Simulation summary

crystal & space group & theory & modulus of elasticity in shear [GPa] & Young's modulus [GPa] \\
\hline
Ti4Cu2O & Fd-3m & r2SCAN & 88 & 224 \\
tetragonal K$_{2}$NaMnF$_{6}$ & I4/mmm & r2SCAN+U & 22 & 57 \\
NaCl-type YBi & - & r2SCAN+D4 & 37 & 92 \\
orthorhombic Te$_{2}$SeO$_{7}$ & Pmn2$_{1}$ & r2SCAN & 18 & 45 \\
monoclinic NaCu(SO$_{4}$)F & C2/c & r2SCAN+U & 27 & 70 \\
trigonal Mn$_{6}$Co$_{5}$Ga & P3m1 & r2SCAN & 100 & 248 \\
tetragonal SrCl$_{2}$F$_{8}$ & I422 & r2SCAN+rVV10 & 12 & 31 \\
LuAgGe & P-62m & r2SCAN & 60 & 149 \\
orthorhombic Sr$_{2}$CuNiN$_{2}$ & Pmmm & r2SCAN & 47 & 122 \\
CaCu5-type YCu$_{5}$ & - & r2SCAN & 49 & 130 \\
hexagonal V$_{2}$SiC & P6$_{3}$/mmc & r2SCAN & 132 & 330 \\
hexagonal Zr$_{5}$Sn$_{3}$ & P6$_{3}$/mcm & PBEsol & 59 & 150 \\